Computed values

(CH3)3CNH2 adsorbed on Ru(0001) precovered with 1.3 cod per nm², 1.59 nm² cell, cod: 1,5-cyclooctadiene | rev-vdW-DF2 | net adsorbate charge (Bader partitioning of the electron density): 0.05 e | adsorbate-induced work function change: -0.41 eV | highest harmonic wavenumber of the adsorbate: 3312 cm^-1
BH2 on Mo(110) with 6.2 preadsorbed I atoms per nm², supercell area of 1.12 nm² | rev-vdW-DF2 | net adsorbate charge (Bader partitioning of the electron density): -0.60 e | adsorbate-induced work function change: 0.02 eV | highest harmonic wavenumber of the adsorbate: 2530 cm^-1